cubic diamond (C), Mg_i center, defect charge of +2 / DFT-PBEsol (remark: from a small supercell, whose images affect the defect strongly) / nearest-neighbor Mg–C distance (4 C atoms): 1.73 angstrom / stretching force constant between magnesium and each of its 4 nearest carbon atoms: 31.7 eV/Å² / magnesium–carbon separation for the 5th to 10th closest neighbouring carbon atoms: 1.91 angstrom / radial spring constant between magnesium and the 5th to 10th closest carbon atoms: 15.1 eV/Å²
zinc blende SiC, Mg_i center, defect charge of +2 / DFT-PBEsol / nearest-neighbor Mg–C distance (4 C atoms): 1.95 angstrom / stretching force constant between magnesium and each of its 4 nearest carbon atoms: 12.1 eV/Å² / nearest-neighbor Mg–Si distance (6 Si atoms): 2.35 angstrom / stretching force constant between magnesium and each of its 6 nearest silicon atoms: 9.1 eV/Å²